First-principles data

formula & space group & case & functional & remark & vacuum work function [eV] \\
\hline
Ba2PtSi & Amm2 & (010) surface, 10.1 Å film & SG4 & - & 2.43 \\
AuAl(0001) surface & P6_3/mcm & film 7.1 angstroms in thickness & PBEsol & - & 4.68 \\
Hf2Se (dihafnium selenide) & - & (0001)-oriented film, approx. thickness 12 Å, Sn instead of the outermost Hf & r2SCAN & doubtful & 3.24 \\
WPt3Cu2(101) surface & P4/mmm & film 5.4 angstroms in thickness & PBEsol & - & 5.32 \\
AgAuSn(110) surface & F-43m & film 13.6 angstroms in thickness & rVV10 & - & 4.63 \\
HfSbS4 & C2/m & sheet, 1 layer & mTASK & doubtful & 5.66 \\
Ir2Co2NiAl5 & - & (110) film, about 8 Å thick ({101} on the underlying tetragonal axes), with Ag for the outermost Al & LDA & - & 4.45 \\
CoCu2Al4(010) surface & Cm & film 6.9 angstroms in thickness & HSE06 & - & 4.07 \\
PtNiZn3(001) surface & C2/c & film 4.3 angstroms in thickness & SG4 & - & 4.53 \\
Mn2Co2SiGe(11-20) surface & P-6m2 & film 7.9 angstroms in thickness & LDA & - & 5.04 \\
CaRuCoAs2(100) surface & I-4m2 & film 7.9 angstroms in thickness & HSE12s & - & 4.27 \\
PtCu3(100) surface & I4/mmm & film 9.3 angstroms in thickness & r2SCAN+D3(BJ)+SOC & - & 4.85 \\